First-principles data

When MgPtPdSn (Pmmm, No. 47) is calculated with MACE-MPA-0 (machine-learned potential), the average volume per atom is 17.1 A^3/atom.